Crystal, Case, Theory, Remark, C_Q (e²qQ/h) of ⁶⁷Zn [MHz]
am-InGaZnO4, "Zn atom (bonded to 3 O; 2.26 Å from the defect) at interstitial H (charge -1; as H on metal; nearest metals In at 1.9 Å, Zn at 2.1 Å, Ga at 2.1 Å, Zn at 2.3 Å and In at 3.1 Å)", HSE06 on r²SCAN geometries, such values missed their lab check; a learned potential made the glass; usually not the lowest form at this charge, 51.3